According to GGA-PBEsol, (0001) cleavage with O occupying interstitial sites on the fracture plane in Co (cobalt) (P63/mmc, hexagonal) (oxygen sheet concentration 4.78/nm², equivalent to 1 in every 4 primitive planar cells, neutral supercell, split at an interlayer distance of 1.98 Å) has a decohesion stress at 0.25 Å opening without atomic relaxation of 22.3 GPa, a decohesion stress at 0.45 Å opening without atomic relaxation of 26.7 GPa, a decohesion stress at 0.65 Å opening without atomic relaxation of 24.9 GPa, a decohesion stress at 0.9 Å opening without atomic relaxation of 19.9 GPa, a decohesion stress at 1.4 Å opening without atomic relaxation of 10.2 GPa and a decohesion stress at 2.2 Å opening without atomic relaxation of 2.83 GPa.

At the r2SCAN meta-GGA level, a Ga atom (bonded to 4 O; 3.46 Å from the defect) at an O vacancy (charge +2; the missing O was bonded to 2 Ga and 2 Zn; nearest metals Ga at 1.8 Å, Ga at 2.0 Å, Zn at 2.1 Å, Zn at 2.6 Å and Zn at 3.4 Å) in amorphous Ga-Zn-O with Ga:Zn = 1:1 (remark: such values missed their lab check; a learned potential made the glass) shows a ⁷¹Ga quadrupole coupling C_Q (eQV_zz/h) of 9.3 MHz and a quadrupolar asymmetry of 0.49.

At the rev-vdW-DF2 level, the band of the Ir-H stretch of IrH bonded to 9 Ir (one mode per cell) at the reacting site before the step Br* + H* → HBr (earlier: HBr dissociates at a bond to H) on clean Ir(111) surface (cell area 1.0 nm²) shows a d_avg of the bonds involved in the stretching mode of 1.607 angstrom.

At the HSE06 (partly with r2SCAN force constants) + T-matrix and Boltzmann transport level, Fe_i in cubic boron arsenide (F-43m, cubic) (defect charge +1, spin moment 3 μ_B, concentration 1·10²⁰ cm⁻³, RTA solution at T = 300 K, neglecting scattering by free electrons and holes) (remark: the same calculation in r2SCAN missed its lab check on dopants that give free carriers; leaves out scattering by the defect's spin or reorientation; rough, as its electronic state depends on the k-points) shows a phonon frequency f_50 at 50% of the accumulated κ_ph of 2.1 THz and a phonon MFP Λ at κ_cum/κ_L = 50% of 700 nm.

According to HSE06 on r2SCAN geometries, an O atom (of a hydroxyl; neighbours Ga at 1.91 Å (which has 4 O), Zn at 2.02 Å (4 O); H at 0.984 Å; 0.98 Å from the defect) at interstitial H (charge +1; as a hydroxyl; nearest metals Ga at 2.5 Å, Zn at 2.5 Å, Zn at 2.8 Å, Ga at 3.0 Å and Zn at 3.3 Å) in amorphous Ga-Zn-O with Ga:Zn = 1:2 (remark: such values missed their lab check; a learned potential made the glass; includes a lasting rearrangement of the glass) has a ¹⁷O quadrupole coupling constant (C_Q) of 7.44 MHz and a quadrupolar asymmetry of 0.49.

At the LAK on r2SCAN geometries level, Si-substituted AlP (F-43m, 1.56% Si occupancy on the Al site, 3.8×10²⁰ cm⁻³) (neutral dopants arranged periodically, fixed undoped r2SCAN cell, without spin-orbit interaction) (remark: not checked against measurements) shows a number of conduction-band electrons per donor of 1.

According to r2SCAN-D4/SMD//B3LYP-D4, the aqueous cleavage of the Ge-N bond of Ge(OH)3-NHGeH3 (a cluster model of germanium oxynitride) by H2O2 (keeping its O-O bond) (associative attack at 1 molar etchant, with 3 more water molecules included explicitly) (remark: this method missed its lab check) has a Gibbs free energy of the reactant complex relative to the separated reactants at 25 °C of 8.5 kJ mol⁻¹, a Gibbs free energy of the first transition state (Ge-O bond formation and 2 H transfers) relative to the separated reactants at 25 °C of 33.1 kJ mol⁻¹, a free-energy difference at 25 °C (first intermediate, an adduct, minus separated reactants) of -15.8 kJ mol⁻¹, a TS2 free energy at 25 °C referenced to infinitely separated reactants (Ge-O bond forming, 3 H transfers) of 19.9 kJ mol⁻¹, a ΔG(IM2) relative to isolated reactants (adduct, T = 25 °C) of 3.7 kJ mol⁻¹ and a Gibbs energy ΔG of the Ge–O bond-breaking transition state TS3 at 25 °C referenced to infinitely separated reactants of 16.5 kJ mol⁻¹.

At the r2SCAN on r2SCAN+rVV10 geometries level, a surface Hf atom (bonded to 6 O, and to F of the adsorbate; 1.4 Å below the adsorbate-free surface's top heavy atom; one of 2 alike) beside intact adsorbed SiF4 on pristine monoclinic HfO2(-111) (areal coverage of 0.76 per square nanometer) (remark: at best metastable, as a reacted form is lower) shows a ground-state partial charge on Hf from Bader analysis of 2.65 e, a net Bader charge of the core-ionized hafnium atom, core-hole charge included of 2.80 e and an initial-state Hf 4f7/2 CLS range over like atoms (max − min) of 0.11 eV.

According to PBEsol on r2SCAN geometries, the recoil ejection of SO3 from the surface of monolayer of MoS2, then modified (added O: 5.7 per nm²) (kick along the outward normal to the group SO3 as a whole with ligands that it shared with its neighbours, which has 1 S-Mo, 1 S-O and 1 O-Mo bonds to the surface and whose S lies 1.18 Å below the highest atom, 1.40 nm² cell at 0 K) (remark: not checked against measurements) has an E_removal (neutral SO3 to infinite separation, unrelaxed) of 5.43 eV.

According to CCSD(T)//ωB97X-D3(BJ), the gas-phase dissociative ionization e⁻ + CrO2H(NMe2) → Cr(O)H(NMe2)⁺ + O + 2 e⁻ (remark: not checked against measurements; some of this molecule's thresholds have a large triples correction) has a thermochemical threshold at 0 K of 14.05 eV.

According to r2SCAN+rVV10, Mo_2 cluster on the clean IrO2(110) surface (most stable horizontal arrangement) (remark: may include a change of the surface itself; the thin slab distorts) has a smallest Mo-Mo separation within the cluster of 2.62 angstrom, a shortest interatomic distance to O in the surface of 1.96 angstrom, a cluster net charge from Bader analysis of 2.52 e, a net spin magnetisation of the cluster by Hirshfeld partitioning of 0.2 μB and an E_adh, frozen free-cluster reference (positive = bound) of 9.31 eV.

At the B3LYP-D4/C-PCM level, the aqueous cleavage of the Si-H bond of SiH2(NH2)-H (a cluster model of hydrogen-rich nitride or polysilazane) by OH⁻ (3 further explicit waters, etchant at 1 mol/L, associative path) (remark: this method missed its lab check) shows a Gibbs energy change at 25 °C on going from the structure at the foot of the ωB97M-V barrier to the one at its top of 46.9 kJ mol⁻¹.

According to r2SCAN meta-GGA, Pca2₁ ZrO2 with 6.25% Al on cation sites and 3.12% H on anion sites (stress-free boundary conditions, one quasirandom Zr30Al2O62H2 simulation cell, whole-cell polarization switching that swaps polar and spacer layers) (remark: not checked against measurements) has a ferroelectric switching barrier of 37.0 meV per formula unit, a total energy change on polarization reversal with the dopant configuration frozen of 30.1 meV per formula unit and a P_s = ΔP/2 along the c axis of 43.3 μC/cm2.

At the RPBE//rev-vdW-DF2 level, Rh(hfac)(CO)2 adsorbed on Rh(111) precovered with 0.6 hfac per nm² (1.57 nm² cell, hfac: hexafluoroacetylacetonate) (remark: the same calculation in rev-vdW-DF2 missed its lab check on clean surfaces) shows an E_ads (negative if bound) of 0.05 eV and an adsorption energy relative to that on the clean surface (positive = destabilized) of 0.46 eV.

At the GGA-PBEsol level, lanthanum-substituted HfO2 in the ferroelectric o-phase (Pca21) with a cation doping level of 12.5%, a compensating vacancy concentration of 3.12% of O sites and sequential dopant filling of adjacent (001) cation layers (zero stress, Hf28La4O62 supercell, homogeneous polarization switching via the tetragonal phase) (remark: the same calculation in r2SCAN+rVV10 missed its lab check; the polar phase is strongly distorted; the tetragonal structure is no minimum here, so the path may pass by others; real films switch at far lower fields) shows a theoretical intrinsic coercivity from the steepest slope of the polarization-reversal path, forward of 20.9 MV/cm and an intrinsic coercive field from max. dE/dP along the path, backward switching of 6.6 MV/cm.

At the harmonic transition-state theory on rev-vdW-DF2 level, MoO2Br2(ads) → MoO2Br(ads) + Br(ads) on Mo(321) at a NH precoverage of 12.6 nm⁻² (surface cell area 1.11 nm²) (remark: this method missed its lab check on clean surfaces' barriers; may be too fast, as any rise to the separated fragments isn't counted) shows a log10 of the reactive uptake coefficient at 300 °C, excluding site blocking by the layer of 0.0.

At the HISS level, one Si atom replacing C in the vicinity of the SiO2/4H-SiC(1-100) interface (2.1 Å into the 4H-SiC from interface 2, at a site bonded to 4 Si, Fermi level at the VBM of 4H-SiC, against Si and graphite) (remark: one site in one model; includes a wider rearrangement of the stack; its depth differs with its charge; not checked against measurements) shows a formation energy, charge state +3 of 2.42 eV and a formation energy, charge state +2 of 2.59 eV.

According to G0W0@ωB97X-D3(BJ)//ωB97X-D3(BJ), gaseous MoCpH2 (name: (cyclopentadienyl)dihydridomolybdenum) (remark: not checked against measurements) has a binding energy of occupied level 1 counted down from the HOMO, degenerate levels counted once of 7.8 eV, a binding energy of occupied level 2 counted down from the HOMO, degenerate levels counted once of 8.2 eV, a binding energy of occupied level 3 counted down from the HOMO, degenerate levels counted once of 8.7 eV, a binding energy of occupied level 4 counted down from the HOMO, degenerate levels counted once of 9.1 eV, a binding energy of occupied level 5 counted down from the HOMO, degenerate levels counted once of 9.5 eV and a binding energy of occupied level 6 counted down from the HOMO, degenerate levels counted once of 9.7 eV.

According to HISS, Sr_La in rhombohedral LAO (spin state with total moment 1 μB for defect charge 0 and 0 μB for defect charge -1) (remark: such values missed their lab check) has a classical (Franck-Condon) emission energy for radiative electron capture at charge 0 of 4.27 eV and a vertical hole photoionization energy of the defect in charge state 0 of 1.89 eV.

At the r2SCAN + T-matrix and Boltzmann transport level, P_Al in AlSb (aluminum antimonide) (F-43m, cubic) (q = +1, 1 unpaired spin, defect density 1e20 cm⁻³, without phonon-carrier scattering) (remark: this method missed its lab check on dopants that give free carriers; the defect's scattering is probably a little low; leaves out scattering by the defect's spin or reorientation) shows a κ_L (300 K, boundary MFP 20 nm) of 4.57 W m-1 K-1, a κ_L (300 K, boundary MFP 100 nm) of 9.61 W m-1 K-1 and a κ_L (300 K, boundary MFP 1000 nm) of 16.8 W m-1 K-1.

According to rev-vdW-DF2, the dissociation of adsorbed CH3N(CH)CH3 into adsorbed CH3N(CH)CH2 and H on the Al/Ru-terminated RuAl(110) surface has a transition-state C–H bond length for the bond being broken of 1.50 angstrom, an absolute value of the transition-state imaginary frequency, frozen slab of 833 cm^-1, a net charge on the adsorbate at the saddle point (Bader partitioning) of -0.24 e and a zero-point vibrational energy correction to the forward reaction barrier of -0.12 eV.

At the rev-vdW-DF2 level, the reaction MoOCl4* + H* -> MoOCl3* + HCl* on silicon-terminated Mo3Si(110) precovered with 14.8 H/nm² (surface cell area 1.35 nm²) (remark: this method missed its lab check on clean surfaces' barriers; the barrier may be too high, as the path starts above the reactants' lowest state; the layer rearranges into a higher form than its reference, and a lower one may exist; the clean surface's value is doubtful; the barrier may be too low, as DFT didn't follow the whole path) shows a change in apparent activation energy relative to the clean surface, both measured from the gas phase of 1.33 eV.

At the HSE06 ΔSCF level, an O atom (bonded to 1 H at 0.99 Å and 2 In at 2.08 to 2.14 Å; bonded to the added H; 1.0 Å into the amorphous InGaZnO4 from the interface) at a Ga vacancy with added 2 H (charge -1; 2.4 Å into the amorphous InGaZnO4 from the interface) in a stack of amorphous InGaZnO4 with an amorphous SiO2 overlayer (remark: atoms' shifts narrowly missed their lab check; one small model of the interface; includes a wider rearrangement of the stack; atoms move off their sites) shows a change in the same atom's O 1s binding energy on introducing the defect of 0.90 eV.

According to HSE06 hybrid DFT, the V_N + 2H defect close to the Al2O3/GaN(0001) interface (in the GaN, 6.2 Å away from interface 2 with Al2O3, nitrogen face (000-1)) (remark: one site in one model) has a net spin polarization N↑ − N↓ in charge state +1 of 0.00 μB.